Calculated properties

formula & functional & remark & result \\
\hline
TiW (111) [bcc (111)] on an InS (010) substrate & r²SCAN+rVV10 & this method failed a lab check: work of separation & interface separation energy 3.40 J/m² \\
Sr2TiO4 (001)/BiCuS2 (001) & r²SCAN+rVV10 with HSE06 band edges & - & VBO (Sr2TiO4 − BiCuS2) -0.602 eV; CBO (Sr2TiO4 − BiCuS2) 1.73 eV \\
ScSe (100) on a CaSb2O6 (10-12) substrate & r²SCAN+rVV10 & this method failed a lab check: work of separation & interface separation energy 2.63 J/m² \\
MgPSe3 (0001) on an InGaO3 (0001) substrate & r²SCAN+rVV10 & - & interface separation energy 0.253 J/m²; shortest film–substrate distance 3.04 Å; interfacial dipole energy -0.203 eV \\
In0.25Ga0.75As0.25Sb0.75/In0.4375Ga0.5625As0.75Sb0.25 heterojunction on a (001) GaSb substrate & HSE06+SOC & - & CBO (In0.4375Ga0.5625As0.75Sb0.25 − In0.25Ga0.75As0.25Sb0.75) -0.406 eV; VBO (In0.25Ga0.75As0.25Sb0.75 − In0.4375Ga0.5625As0.75Sb0.25) 0.187 eV; calculated band gap of In0.25Ga0.75As0.25Sb0.75 0.323 eV; calculated band gap of In0.4375Ga0.5625As0.75Sb0.25 0.103 eV \\
monolayer W0.25Mo0.75Te2 stacked on monolayer HfS2 & r²SCAN+rVV10 with HSE06 band edges & unreliable, as it has next to no gap & CBO (W0.25Mo0.75Te2 − HfS2) 1.08 eV \\
monolayer ZrSe2 stacked on monolayer MoSeTe & r²SCAN+rVV10 with HSE06 band edges & unreliable, as it has next to no gap & CBO (ZrSe2 − MoSeTe) -1.31 eV \\
AuCo/a-ZrO2 & r²SCAN with HSE06 band edges & a learned potential made the glass; doubtful & Schottky barrier to the valence band 3.19 eV \\
Co2MnGe (110) on a ZrMo2O8 (001) substrate & r²SCAN+rVV10 & - & shortest film–substrate distance 1.95 Å; interfacial dipole energy -0.680 eV \\
P63/mmc Hf(0001) on Pa-3 MgSe2(100) & r²SCAN+rVV10 & this method failed a lab check: work of separation & interface separation energy 3.10 J/m² \\
Ag2F (01-11) on a HfSe3 (001) substrate & r²SCAN+rVV10 & this method failed a lab check: work of separation & interface separation energy 0.787 J/m² \\
NaInI4O12 (2L) & r²SCAN+rVV10 & - & separation work 0.847 J/m²; shear-mode force constant per unit area 64.3 GPa/nm; interlayer gap measured between outermost atom centers 0.580 Å \\